Computed values

Q: What does r2SCAN give for 4H-SiC:Mn (P63mc, [Mn] = 3.0×10²¹ cm⁻³, 6.25% of Si sites) (periodically repeated neutral dopants, k site coordinated by 4 C, r2SCAN lattice constants of the pristine host, site symmetry 3m, no SOC) (remark: not checked against measurements; another form is close in energy, and other methods may prefer it)?
A: The mean energy of the second-lowest minority-spin Mn d level in the conduction band relative to the VBM is 4.66 eV, the bottom of the second-lowest minority-spin Mn d level in the conduction band above the valence band edge is 3.77 eV, the upper edge of the second-lowest spin-minority Mn d level lying in the CB, above E_VBM is 5.55 eV, the filling of the second-lowest minority-spin Mn d level in the conduction band is 0.0 % and the Mn site share of the second-lowest spin-minority Mn d resonance in the conduction band is 34 %.